DFT results

Calculations on the (11-20) surface of Pb2SeTe in R-3m (4.5 Å film) with DFT-LDA yield an E_vac − E_CBM of 3.63 eV.